Simulation summary

vacuum-separated ZrO2 (001) slab containing 6 cation planes and constructed from the non-centrosymmetric orthorhombic structure (space group Pca2_1), Ps ∥ c, 1×2, 2 OH⁻ added on the face the polarization points toward and 2 H⁺ on the opposite face, 1 La for Zr with 1 F for O per 53 Å² cell, dopants in the first cation layer at the face the polarization points away from by LDA on r²SCAN+rVV10 geometries (remark: the same calculation in r2SCAN+rVV10 missed its lab check; includes a rearrangement of a face with the dopants in the middle) => segregation energy E_seg relative to the centre of the film (negative if favourable) -1.502 eV per La
a free-standing (01-12) film of 8 cation layers cut from α (corundum, R-3c) Al2O3, indexed on a 4.8 × 4.8 × 13.0 Å cell, 2×2 cell, bare, doped with 1 La for Al per 97 Å² cell, dopants in the second cation layer by r²SCAN+rVV10 (remark: this method missed its lab check) => segregation energy E_seg relative to the centre of the film (negative if favourable) -1.056 eV per La
freestanding (101)-oriented tetragonal HfO2 (P42/nmc) thin film with a thickness of 6 cation layers, indexed on a 3.6 × 3.6 × 5.2 Å cell, with 2 H2O taken up on each face, doped with 1 La for Hf and 1 interstitial H per 45 Å² cell, dopants in the outermost cation layer at the face with the lower vacuum level before doping by r²SCAN+rVV10 (remark: this method missed its lab check; includes the doped film's leaving its phase) => segregation energy E_seg relative to the centre of the film (negative if favourable) -1.931 eV per La